Simulation summary

hexagonal As3B2Ga (P6_3mc, #186), with the lattice vectors of AlB2As3
functional: r²SCAN
average nearest-neighbor distance: 2.147 Å
⟨d⟩ from the Ga site to its 4 NNs: 2.350 Å

monoclinic K2Li4LuSb4Sc (C2/m, #12)
functional: HSE
average volume per atom: 26.4 Å^3/atom

Sc3Hf2ZrIr6 (Cmmm)
functional: HSE
calculated E_gap: 0.00 eV

trigonal Re2Se5Sn2Te3 (P3m1, #156)
functional: rev-vdW-DF2
ΔHf: 0.03 eV per atom

C10H16N2O2 (P-1), at 1 GPa
functional: DD-RSH-CAM
calculated minimum direct band gap: 5.991 eV

Ti2MoPt (P4/mmm)
functional: EAM (force field)
frequency of the lowest Γ-point optical mode (negative values denote imaginary frequencies): 119.0 cm-1

rhombohedral Ag2Co2Cu3 (R3m, #160), at 6 GPa
functional: PET-OMat-S (machine-learned potential)
average volume per atom: 12.9 Å^3/atom

tetragonal Al2Ta5W (P-4m2, #115)
functional: r²SCAN
average volume per atom: 17.0 Å^3/atom

NbI5 (P-1), at 2 GPa
functional: r²SCAN+D3(BJ)
maximum distance from Nb to its first-shell neighbors: 2.913 Å
relative change in volume ΔV/V0: -10.24 %

monoclinic O8ScTa2V (P2, #3)
functional: WC
calculated E_gap: 0.00 eV

monoclinic Co3Ni4Pt (Cm, #8)
functional: PBEsol+DMFT
highest long-lived on-site d-electron moment in the paramagnetic (PM) phase: 1.175 Bohr magnetons
largest instantaneous d-shell magnetic moment: 1.736 Bohr magnetons
quasiparticle mass enhancement: 2.528

ZrTiGe2O8 (I-4), +2.4% biaxial strain in the (001) plane, other dimensions held
functional: HSE
average nearest-neighbor distance: 1.843 Å
shortest center-to-vertex distance in the Zr coordination polyhedron: 2.135 Å
maximum distance from Zr to its first-shell neighbors: 2.302 Å

YCr2AlO6 (R3), R3 order with 62% unlike pairs
functional: HSE
remark: not the ground state
ρ_calc: 5.108 g/cm^3
average nearest-neighbor distance: 1.961 Å
a-axis lattice constant: 5.134 Å
c-axis lattice parameter: 27.00 Å

cubic Be4FePb (F-43m, #216)
functional: LAK
ΔHf: 0.59 eV per atom

smithsonite (zinc(II) carbonate) (R-3c, #167)
functional: r²SCAN
electron effective mass: 0.67 m_0

tetragonal BCHf4 (I4_1md, #109), with the lattice vectors of Hf4CN
functional: optB86b-vdW
DOS within ~0.4 eV of EF: 0.744 states/eV per atom

trigonal Se6SnZr2 (P-31m, #162)
functional: rev-vdW-DF2
elastic stiffness coefficient c44: 9.46 GPa
Poisson's ratio from the Hill-averaged bulk and shear moduli: 0.270

SiSn (Pm-3m)
functional: r²SCAN
power reflection coefficient at 589 nm: 92.25 %
refractive index at 589 nm: 1.212
k at 589 nm: 7.596
refractive index at 193 nm: 0.248
k at 193 nm: 2.373

tetragonal AlGa4P5 (I-4m2, #119), at 4.5 GPa
functional: r²SCAN
a-axis lattice constant: 3.800 Å
c-axis lattice parameter: 26.83 Å
ρ_calc: 3.949 g/cm^3
average nearest-neighbor distance: 2.325 Å
shortest center-to-vertex distance in the P coordination polyhedron: 2.324 Å
maximum distance from P to its first-shell neighbors: 2.329 Å

rhombohedral Co2Ni2RuSi10 (R3m, #160), at 3 GPa
functional: HSE
average volume per atom: 12.8 Å^3/atom

AsO2 (Pmna), at 3 GPa
functional: vdW-DF-C09
DOS within ~0.4 eV of EF: 0.040 states/eV per atom

monoclinic AlInPSb (Pm, #6)
functional: GGA-PBEsol
average volume per atom: 26.9 Å^3/atom

CSe2 (P42/mnm), at 2 GPa, started as P41212
functional: r²SCAN+rVV10
remark: doubtful: it includes the strain energy of another functional's geometry
enthalpy difference with respect to the P42/mnm structure: -5.25 meV per atom

La2Ni3 (Cmce)
functional: r²SCAN
DOS within ~0.2 eV of EF: 0.820 states/eV per atom